First-principles data

| formula | system | theory | density of electronic states g(E) within roughly 0.4 eV on either side of the Fermi level [states/eV per atom] |
|---|---|---|---|
| A15 niobium-germanium | Ir on the Ge site, 25% Ir | DFT-HSE06 | 0.731 |